First-principles data

Task: estimate the DFT (r2SCAN) result for Sc3Cu4Ga2 [#164].
Answer: spectral width of the indefinite-permittivity range 0.00 eV and mean ε2 over 800–2500 nm (interband only, no Drude term) 31